Computed values

| compound | case | method | remark | stable defect charge from VBM to CBM of amorphous In3GaZn2O8 [e] |
|---|---|---|---|---|
| O vacancy decorated with H and F near the interface of amorphous HfO2 on amorphous In3GaZn2O8 | distance from interface 1 into the amorphous HfO2: 0.1 Å | DFT (r2SCAN) | one site in one model; shallow levels aren't counted | 2 |
| O vacancy with 2 added H atoms near the amorphous Al2O3/amorphous In3GaZn2O8 interface | distance from interface 2 into the amorphous In3GaZn2O8: 6.7 Å | hybrid DFT (HSE06) | one site in one model; shallow levels aren't counted; the passivant doesn't stay bonded at the defect; the defect moves or rebonds away from this site | 4 |